First-principles data

SrMgSi(1 0 0) slab (Pnma, no. 62), slab thickness = 7.7 Å by HSE12s → computed energy gap 0.3 eV
Nb2Mn3Al (P63/mmc, no. 194) by SevenNet-0 (machine-learned potential) → average volume per atom 14 Å³ per atom